Simulation summary

trigonal Ca2CdO3 [P-3m1, trigonal] by DD-RSH-CAM -> calculated minimum vertical band gap 5.457 eV
hexagonal SrPd5 [P6/mmm, hexagonal] by r²SCAN+SOC -> DOS within ~0.4 eV of E_F 0.818 states/eV per atom
tetragonal La5ScIn2N2 [I4/mmm, tetragonal] by r2SCAN meta-GGA -> lowest zone-centre optic mode frequency (negative when imaginary) 36.54 cm-1
orthorhombic Ga3AlP2N2 [Pmm2, orthorhombic] by DFT (PBEsol) -> shear modulus (VRH average) 64.71 GPa, aggregate Young's modulus Y (VRH) 164.5 GPa, ω_max(Γ) of the simulation cell 581.9 cm-1, ΔH_mix relative to Ga3AlN4 (Pmm2) and Ga3AlP4 (Pmm2) 243.4 meV per atom, Poisson's ratio (Voigt–Reuss–Hill average) 0.271, calculated Vickers hardness (empirical relation) 9.771 GPa
monoclinic AgAuCl4 [C2/c, monoclinic] by DFT-LDA (remark: without LO-TO splitting) -> ω_max(Γ) 336 cm-1
MnFePt2Ni4 [C222] by r²SCAN+rVV10 -> heat of formation -0.3 eV atom⁻¹
orthorhombic TiMoRuPt [Ama2, orthorhombic] by SG4 -> heat of formation -0.3 eV atom⁻¹
trigonal Na2CdSTe [P3m1, trigonal] by DFT (PBEsol) -> harmonic mean of the directional hole effective masses 0.326 m₀, shear modulus (VRH average) 13.98 GPa, aggregate Young's modulus Y (VRH) 35.97 GPa, c11 55.73 GPa, c12 27.93 GPa